| Formula | Space group | System | Method | Remark | Result |
|---|---|---|---|---|---|
| Zn₅PbS₄Te₂ | R3, No. 146 | - | r2SCAN | - | onset of strong absorption (10 per μm) 3.015 eV; reflectance at 589 nm 23.48 %; refractive index at 589 nm 2.880; extinction coefficient at 589 nm 0.000; refractive index at 193 nm 2.035; extinction coefficient at 193 nm 2.124 |
| MnFePd2 | I4/mmm | - | r2SCAN-L | not the ground state | net moment 1.98 μB/atom |
| CoHfSi | Pnma, No. 62 | +2.4% (001) biaxial strain | LDA | - | density of states within about 0.4 eV of the Fermi level 0.698 states/eV per atom |
| ordered PbS₀.₇₅Te₀.₂₅ | C2/m, No. 12 | - | BLYP | doubtful: it includes the strain energy of another functional's geometry | energy of formation -0.56 eV/atom |
| InAgTeS | I2₁2₁2₁, No. 24 | uniaxial strain ∥ [100]: -2% | PBEsol | doubtful: the gap is so narrow that the bands may be crossed or inverted | calculated smallest direct gap 0.119 eV |
| Ga₂Cu₂YBa | P3̄m1, No. 164 | uniaxial strain ∥ [11̄00]: -2.4% | PET-OMat-S (machine-learned potential) | - | volume 22.9 Å³/atom |
| AlFe₂Ti | P4/mmm, No. 123 | -1.5% (100) biaxial strain | vdW-DF2 | - | density of states within about 0.2 eV of the Fermi level 1.222 states/eV per atom; mean Fermi velocity 1.916 10⁵ m/s; spin polarisation near the Fermi level -27.31 %; largest spin moment on one atom 0.190 μB; energy relative to the unstrained cell 6.326 meV/atom; mean in-plane stress, positive in tension -5.044 GPa |
| CoPtBr6 | C2/m | spins ferromagnetic | HSE06 | - | net moment 0.38 μB/atom |
| TiNi2Pd2Cu3 | P4mm | on the lattice of MnNi2Pd2Cu3 | PBEsol | - | density of states within about 0.2 eV of the Fermi level 0.316 states/eV per atom |
| NiCo₅Rh₄ | P6̄m2, No. 187 | uniaxial strain ∥ [112̄0]: +1% | PBEsol | - | density of states within about 0.2 eV of the Fermi level 1.288 states/eV per atom; spin polarisation near the Fermi level -11.26 %; largest spin moment on one atom 1.740 μB; energy relative to the unstrained cell 1.203 meV/atom; uniaxial stress, positive in tension 3.238 GPa |
| Sn₅GaMg₄ | P4/mmm, No. 123 | - | r2SCAN | - | volume 23.4 Å³/atom |
| CH₄N₂Se | P4/nmm, No. 129 | - | r2SCAN+D3(BJ) | - | mean electron mass 0.76 m_e |
| ordered MoS₀.₅Te₀.₇₅Se₀.₇₅ | Pm, No. 6 | - | LDA | doubtful: it includes the strain energy of another functional's geometry | energy of formation -0.63 eV/atom |
| Al₃Ni₂CoRu₂ | R3m, No. 160 | uniaxial strain ∥ [11̄00]: +1% | r2SCAN | - | net moment 0.36 μB/atom |
| Cr₂Y₂C₃ | C2/m, No. 12 | - | r2SCAN | - | density of states within about 0.2 eV of the Fermi level 0.628 states/eV per atom |
| Pb₂Ru₂Sr | I4/mmm, No. 139 | - | PBEsol | - | lowest optical phonon at the zone centre (negative if imaginary) -34.16 cm⁻¹ |